Calculated properties

ωB97M-V//r²SCAN+rVV10 predicts that the reaction O-H* + Zr(NMe2)4 → O-Zr(NMe2)3* + HNMe2 (first ligand exchange) on monoclinic ZrO2(-111) with a hydroxylated surface: terminal OH 2.3 nm⁻², bridging OH 2.3 nm⁻², H2O 2.3 nm⁻² (A = 1.33 nm² per surface cell) (remark: not checked against measurements; includes a rearrangement after desorption; other bonds change too) has a desorption energy of the gaseous product of -0.21 eV.
rev-vdW-DF2//r²SCAN+rVV10 predicts that the reaction Co* + 2 Cl* + N2H4(g) → Co vacancy + CoCl2(N2H4)(g) at a top Co atom (originally bonded to 5 Cl) on CoCl2(10-14) surface (surface area of 1.49 nm² per cell) (remark: not checked against measurements) has a ΔE_rxn per atom removed (overall reaction) of 0.92 eV.
DFT-r2SCAN gives the recoil ejection of SiBr from the surface of Si(100)-(2×1), with one Br on each dimer atom (kick along the outward normal to the group SiBr as a whole, which has 3 Si-Si bonds to the surface and whose Si lies 2.10 Å below the highest atom, 1.18 nm² cell at 0 K) an average Si-Si bond length to the surface before the kick of 2.37 Å, an initial Si-Br bond length within the group of 2.22 Å and a total Bader charge of the group before recoil of -0.06 e.
r²SCAN-D4/SMD//B3LYP-D4 gives Si-Ge bond breaking by H2O, with assistance from H3PO4, in the water-solvated Si(OH)3-GeH3 cluster model of SiGe (1 M etchant, 3 more waters treated explicitly, associative channel) (remark: this method missed its lab check) a G_rel of the reactant complex (RC) at 25 °C, with the infinitely separated reactants set to zero of 9.7 kJ mol⁻¹, a Gibbs free energy change at 25 °C from the separated reactants to transition state 1 (Si-O bond-forming step) of 66.1 kJ mol⁻¹, a relative Gibbs energy of intermediate 1 (adduct, 25 °C, separated reactants = 0) of 63.8 kJ mol⁻¹, a G(TS2) − G(separated reactants) for Si–Ge bond breaking with H transfer at 25 °C of 80.5 kJ mol⁻¹, a G_rel of intermediate 2 after bond scission and attachment of a new group to the center (25 °C, reference: separated reactants) of 54.5 kJ mol⁻¹ and a ΔG‡ of TS3 (step with 2 H transfers) with respect to the separated reactants at 25 °C of 45.7 kJ mol⁻¹.
DFT-r2SCAN gives Ni substituting for Si at the Σ5 (310)[001] symmetric tilt grain boundary in fluorite CoSi2 (one solute atom per 0.89 nm²) (remark: not checked against measurements) an energy change on moving the solute from a substitutional site in bulk CoSi2 to the most stable segregation site of -1.57 eV.
all-electron r²SCAN ΔSCF on r²SCAN+rVV10 geometries gives a C atom (bonded to 2 H, O and C; one of 2 alike) of gaseous ethylene glycol (isolated gas-phase molecule) an E_B(C 1s) − E_B(C 1s of C bonded to 4 H in gas-phase CH4) of 1.43 eV.
DFT-PBEsol gives wurtzite GaN with Sr on 8.33% of the cation sites and Zr on 8.33% of the cation sites (stress-free, one quasi-random Ga40Sr4Zr4N48 cell, single domain) (remark: not checked against measurements) a stiffness tensor element c11 of 270 GPa, a stiffness tensor element c12 of 122 GPa, a stiffness tensor element c13 of 100 GPa, a stiffness tensor element c33 of 277 GPa and a stiffness tensor element c44 of 71 GPa.
harmonic transition-state theory on optB88-vdW//rev-vdW-DF2 gives CHC(O)CCO(a) → CHC(C)O(a) + CO(a) on the iridium (100) surface (remark: the same calculation in rev-vdW-DF2 missed its lab check on barriers) a log10 of the forward rate constant in s⁻¹ at 200 °C of 9.2, a log10 of the forward rate constant in s⁻¹ at 300 °C of 9.9, a log10 of the forward rate constant in s⁻¹ at 400 °C of 10.4 and a log10(k_rev/s⁻¹) at 300 °C, per site at unit coverages of 1.8.
r²SCAN with half a core hole gives an O atom (of a hydroxyl; neighbours Zn at 1.91 Å (which has 4 O), In at 2.30 Å (6 O); H at 0.976 Å; 0.98 Å from the defect) at interstitial H (charge +1; as a hydroxyl; nearest metals Zn at 2.4 Å, In at 2.6 Å, In at 2.8 Å, In at 2.9 Å and In at 3.0 Å) in amorphous In-Zn oxide (In:Zn = 2:1) (remark: such values missed their lab check; a learned potential made the glass; the structure isn't a minimum in HSE06) an O K-edge XAS onset shift vs. the same atom in the defect-free structure of 2.08 eV and an O K-edge XAS centroid shift vs. the same atom in the defect-free structure of 1.93 eV.
CCSD(T)//ωB97X-D3(BJ) gives the gas-phase dissociation FeCpH(CO) → FeH(CO) + Cp (remark: not checked against measurements; some of this molecule's thresholds have a large triples correction) a bond dissociation energy at 0 K of 3.55 eV.
r²SCAN+rVV10 gives a wurtzite Al0.67Sc0.33N(0001) thin-film capacitor with its top and bottom Mo(110) electrodes shorted together (8 cation planes thick, ordered alloy with zigzag chains of the rarer cation, bcc Mo strained to fit the film, single domain, with 1/3 F added for each outermost cation at its top interface, polarized toward the top interface) (remark: not checked against measurements) an E_z in the film (+z along the out-of-plane polarization) of 2.1 MV/cm.
HISS + transition-state theory with a kT/h prefactor gives a Ga DB backed by three As atoms near the In0.5Ga0.5As(110)/Al2O3 interface (1.2 Å into the In0.5Ga0.5As from interface 1, the upper (110) face of In0.5Ga0.5As against Al2O3, total charge 0, reaction: Ga-H → bare Ga + H in a nearby bond) (remark: one path at one site in one model; the bonds that change differ from those named; an end point may not be fully relaxed; not checked against measurements) a log10 k_f (k_f in s⁻¹, ZPE-corrected) at 125 °C of -8.0, a log10 k_f (k_f in s⁻¹, ZPE-corrected) at 400 °C of 0.7, a base-10 logarithm of the reverse rate constant (s⁻¹) including zero-point energy at 125 °C of 7.6 and a base-10 logarithm of the reverse rate constant (s⁻¹) including zero-point energy at 400 °C of 10.0.
B3LYP-D4/C-PCM with no outer waters gives the [Ru(C2O4)3]³⁻ anion in water (octahedral, doublet, ligand bound by 6 carboxyl O; ligand, in any protonation state: oxalate) a Ru-O(carboxy) bond length of 2.049 Å.
r²SCAN+rVV10 predicts that the etch step (*N)Si(OH)3 + H2O(g) → *NH + Si(OH)4(g) (H2O breaking the last Si-N back bond, with a neighbouring group of the surface as the proton's relay; once the site has reacted with 2 H2O) on non-crystalline Si3N4 with surface concentrations [NH2] = 4.3 nm⁻² and [NH] = 4.3 nm⁻² (reaction site: Si, initial bonds to O: 1.62, 1.64 and 1.64 Å, to N: 1.75 Å, bond broken: 1.75 Å, cell area: 1.16 nm²) (remark: one patch of a glass that a learned potential made; one site of one small amorphous model; the surface is metastable, as it has a lower form) has a slab valence band maximum (VBM) including surface states, relative to vacuum, before reaction of -5.31 eV and a vacuum-aligned LUMO level of the starting slab of -1.26 eV.
DFT-PBEsol gives zinc blende AlN with Be on 4.17% of the cation sites and Sn on 4.17% of the cation sites (stress-free, one quasi-random Al44Be2Sn2N48 cell) (remark: not checked against measurements) a cell length a of 4.385 Å.
PBEsol on r²SCAN geometries gives Sb on W's site in amorphous W50Si20N30 (mean over sites) (remark: not checked against measurements; a learned potential made the glass; only 1 site gave a value; sites were chosen for an easy hop of the host's atom) an E_m into a neighbouring V_W of 0.84 eV.
RPBE//rev-vdW-DF2 predicts that SiH2Cl2(ads) → SiH2Cl(ads) + Cl(ads) on NiSi2(111) (Si termination, Si precoverage 15.6 nm⁻²) (in-plane cell area 1.15 nm²) (remark: the reactant is unbound in this method, so this means little) has an activation energy from the adsorbed reactant of 0.85 eV.
rev-vdW-DF2//r²SCAN+rVV10 gives the reaction Sn* + 4 F* + 2 PEt3(g) → Sn vacancy + SnF4(PEt3)2(g) at a top Sn atom (originally bonded to 6 F) on SnF4(001) surface (surface area of 1.65 nm² per cell) (remark: not checked against measurements) a ΔE_rxn per atom removed (overall reaction) of 0.59 eV.
DFT (LDA) gives Sr- and W-codoped o-HfO2 (Pca2₁), Sr at 3.12% and W at 3.12% of the cation sublattice (fully relaxed, single Hf30SrWO64 SQS) (remark: not checked against measurements) an ε_∞ (mean) of 5.23.
DFT-r2SCAN predicts that In on Cd's site at the Te core of the 30° Shockley partial in CdTe (F-43m) (Burgers vector 1/6⟨112⟩, line along ⟨110⟩, glide plane (111), lowest core structure found, one defect per 18.5 Å of line) has an In nearest-neighbour distance at the dislocation core (q = +1) of 2.77 Å, a q_Löwdin(In) at the dislocation core, defect charge q = +1 of 0.18 e, a distance r from the core center, most stable site, charge state +1 of 0.9 Å and a percentage excess in Voronoi volume, in the pristine core, at its preferred site in charge state +1 of -3.2 %.
DD-PBE0 on HSE06 geometries gives the C_O–La_Hf complex in baddeleyite-type hafnium oxide (charge -2, spin 1/2, on the O site with 4 Hf at a mean 2.20 Å, about C1 symmetry, nucleus: Hf with 6 O at 2.09 to 2.26 Å and 1 C at 2.20 Å, 2.2 Å from the atom with the most spin) a ∫(ρ↑ − ρ↓) dV over the atom's Voronoi cell of 0.013 electrons.
r²SCAN+rVV10 gives a loss peak (mostly the O-H stretch of weakly hydrogen-bonded OH bonded to Si; the higher in wavenumber of 2 such) in the infrared difference spectrum (after less before, reacting groups only, field normal to the surface, 20 cm-1 line width) of the step O-SiMe3* + ZrCl4 → O-ZrCl3* + SiMe3Cl (earlier: SiMe3(NMe2) binds at O-H and loses NMe2 as HNMe2) on α-cristobalite SiO2(101) with 4.9 single silanols per nm² (1.6 nm² cell) (remark: not checked against measurements; the product may have lower forms) an infrared (IR) absorption intensity lost per simulation cell, as for one line of the same height of 1.2 km/mol.
DFT-r2SCAN predicts that a Ga atom (bonded to 4 O at 1.84 to 1.89 Å) (the higher in coupling of 2 such) in amorphous Ga-Zn oxide (Ga:Zn = 1:1) (defect-free, quenched sample 4) (remark: such values missed their lab check; a learned potential made the glass; the sign means little, as η is near 1) has a ⁷¹Ga quadrupolar coupling constant C_Q of 16.4 MHz and an electric field gradient asymmetry parameter of 0.97.
PBEsol on r²SCAN geometries gives Nb migration by the vacancy mechanism in W2C (P-31m) (on W's site, paired with a vacancy of W) (remark: the same calculation in r2SCAN missed its lab check) an activation energy of diffusion at a fixed vacancy concentration of 3.11 eV.